{"compound": "amorphous InGaZnO4 of low density (5.53 g/cm³)", "system": "O atom (bonded to 1 In, 1 Ga and 1 Zn; 3.59 Å from the defect) at interstitial H (charge -1; as a hydroxyl; nearest metals Ga at 2.4 Å, Zn at 2.5 Å, In at 3.1 Å, Ga at 3.4 Å and Zn at 3.6 Å)", "method": "HSE06 on r2SCAN geometries", "remark": "such values missed their lab check; a learned potential made the glass; metals trap two of the electrons, and in HSE06 such forms are almost never as stable as charge +1; includes a lasting rearrangement of the glass", "quadrupole coupling C_Q of ¹⁷O [MHz]": 4.59}
{"compound": "amorphous phase of In-Ga-Zn-O with 1:1:4 cation stoichiometry", "system": "O atom (bonded to 1 Ga and 3 Zn; 3.25 Å from the defect) at an O vacancy holding one H (charge +1; as H on metal; the missing O was bonded to 1 In, 1 Ga and 2 Zn; nearest metals Ga at 1.9 Å, Zn at 2.0 Å, In at 2.5 Å, Zn at 2.6 Å and Zn at 3.3 Å)", "method": "HSE06 on r2SCAN geometries", "remark": "such values missed their lab check; a learned potential made the glass", "quadrupole coupling C_Q of ¹⁷O [MHz]": 2.32}
{"compound": "amorphous In-Ga-Zn oxide (In:Ga:Zn = 3:1:1)", "system": "O atom (bonded to 2 In and 2 Ga; to 2 In and 1 Ga without the defect; 3.69 Å from the defect) at an O vacancy holding two H (charge 0; as two H on metals; the missing O was bonded to 1 In and 3 Zn; nearest metals Zn at 1.9 Å, Zn at 2.1 Å, In at 2.1 Å, Zn at 2.8 Å and Zn at 3.3 Å)", "method": "HSE06 on r2SCAN geometries", "remark": "such values missed their lab check; a learned potential made the glass", "quadrupole coupling C_Q of ¹⁷O [MHz]": 2.79}
{"compound": "amorphous phase of In-Ga-Zn-O with 1:1:2 cation stoichiometry", "system": "O atom (bonded to 2 In and 1 Ga; 2.62 Å from the defect) at an O vacancy holding two H (charge +2; as one H on metal and a hydroxyl; the missing O was bonded to 3 In and 1 Zn; nearest metals Zn at 1.9 Å, In at 2.0 Å, In at 2.3 Å, In at 2.9 Å and Zn at 3.7 Å)", "method": "HSE06 on r2SCAN geometries", "remark": "such values missed their lab check; a learned potential made the glass", "quadrupole coupling C_Q of ¹⁷O [MHz]": 6.14}
{"compound": "amorphous In-Ga-Zn oxide (In:Ga:Zn = 3:1:2)", "system": "O atom (bonded to 1 In, 1 Ga and 2 Zn at 1.91 to 2.13 Å), defect-free, quenched sample 2", "method": "r2SCAN", "remark": "such values missed their lab check; a learned potential made the glass", "quadrupole coupling C_Q of ¹⁷O [MHz]": -2.10, "field-gradient asymmetry η": 0.77}
{"compound": "amorphous In-Ga-Zn oxide (In:Ga:Zn = 4:2:3)", "system": "O atom (bonded to 3 In and 1 Zn; 3.63 Å from the defect) at interstitial H (charge -1; as H on metal; nearest metals In at 1.9 Å, Ga at 2.0 Å, Ga at 2.1 Å, Ga at 2.8 Å and Zn at 3.4 Å)", "method": "LAK on r2SCAN geometries", "remark": "such values missed their lab check; a learned potential made the glass; usually not the lowest form at this charge", "quadrupole coupling C_Q of ¹⁷O [MHz]": 1.26}
{"compound": "amorphous In-Ga-Zn oxide (In:Ga:Zn = 4:1:1)", "system": "O atom (bonded to 2 In and 1 Ga at 1.85 to 2.12 Å), defect-free, quenched sample 1", "method": "r2SCAN with semicore states", "remark": "such values missed their lab check; a learned potential made the glass", "quadrupole coupling C_Q of ¹⁷O [MHz]": 3.84}
{"compound": "amorphous In-Ga-Zn oxide (In:Ga:Zn = 2:1:1)", "system": "O atom (bonded to 1 In, 1 Ga and 1 Zn at 1.80 to 2.12 Å), defect-free, quenched sample 6", "method": "r2SCAN with semicore states", "remark": "such values missed their lab check; a learned potential made the glass", "quadrupole coupling C_Q of ¹⁷O [MHz]": 5.21}